Simulation summary

formula; theory; ground-state charge for electron chemical potential at midgap [e]; upper end of the range of stable charges [e]; lowest stable charge state [e]
As_S in free-standing monolayer 2H-MoS2; DFT-HSE06; -1; 0.00; -1